DFT results

At the HSE06 level, Zn8P2SeS3Br2 (space group P-4) shows an E_form of -0.75 eV atom⁻¹.